Calculated properties

- InP (F-43m) with F on 3.12% of the P sites (6.1×10²⁰ cm⁻³), periodic array of neutral dopants, at the undoped r2SCAN+rVV10 lattice, lowest competing form, site symmetry m: r²SCAN (remark: not checked against measurements) energy relative to the preferred form with site symmetry mm2 0.00 eV, average bond length around F 2.646 Å, shortest F nearest-neighbor distance 2.202 Å, maximum nearest-neighbor (NN) distance d_max of F 3.126 Å, displacement of the F atom from its ideal lattice site 1.20 Å